First-principles data

We ran r²SCAN+rVV10 on ordered ZnTe0.25Se0.75 (P-43m) and found that its total magnetic moment per atom is 0.00 μB/atom.
When Co3CuAl4 (P4/mmm) is calculated with r2SCAN, the total magnetic moment per atom is 0.00 μB/atom.
When LiPd2Tl (I4/mmm) is calculated with r2SCAN, the total magnetic moment per atom is 0.00 μB/atom.
When BaCaNdBiO6 (P-1) is calculated with r2SCAN (remark: 4f moments left out), the total magnetic moment per atom is 0.00 μB/atom.
When LiCuZrTe3 (Pnma) is calculated with r2SCAN, the total magnetic moment per atom is 0.00 μB/atom.
When La2SnSb (R-3m) is calculated with r2SCAN, the total magnetic moment per atom is 0.00 μB/atom.
When CaSn(BO3)2 (R-3) is calculated with r²SCAN+rVV10, the total magnetic moment per atom is 0.00 μB/atom.
We ran LDA on ordered Hg0.25Zn0.75Se (P-43m) and found that its total magnetic moment per atom is 0.00 μB/atom.
When ZnPt7(SO4)8 (P-1) is calculated with HSE06, the total magnetic moment per atom is 0.00 μB/atom.
We ran r²SCAN+rVV10 on Rb2Zn3GeP4 (C222) and found that its total magnetic moment per atom is 0.00 μB/atom.
We ran r2SCAN on Mg2NiGe2 (C2/m) and found that its total magnetic moment per atom is 0.00 μB/atom.
We ran r²SCAN+rVV10 on K2HoF5 (Pnma) (remark: 4f moments left out) and found that its total magnetic moment per atom is 0.00 μB/atom.